According to DFT (LDA), a free-standing 2D crystal of trigonal In2SeS (No. 156) (3-layer slab) (remark: doubtful) has an ionization potential of 6.00 eV.

According to DFT-HSE06, a free-standing 2D crystal of Mo3Se2S4 has an ionization potential of 6.09 eV.

At the PBE+rVV10L level, a free-standing 2D crystal of brucite MgH2O2 (5-layer slab) shows an ionization potential of 4.45 eV.

At the WC level, the (100) surface of HfTiO4 (Pmma) (3.9 Å film) shows an ionization potential of 7.17 eV.

At the HSE06@PBE level, a (110)-oriented film of CdSe (about 9 Å thick, with tellurium in place of the outermost selenium) shows an ionization potential of 5.71 eV.

At the DFT-PBE level, the (010) surface of NaLiS2 (C2/m) (11.4 Å film) shows an ionization potential of 4.73 eV.

According to WC, the (100) surface of tetragonal ZrO2 (No. 137) (7.2-Å-thick slab) has an ionization potential of 6.00 eV.

At the DFT-PBEsol level, the (11-20) surface of trigonal MgZn3O4 (No. 156) (8.1-Å-thick slab) shows an ionization potential of 5.87 eV.